Calculated properties

Bi2 Nb1 O8 Ta1 (space group Pm)
functional: PBEsol0
remark: doubtful: it includes the strain energy of another functional's geometry
energy of mixing from BiTaO4 and BiNbO4 in the Pmn21 structure: -0.706 meV/atom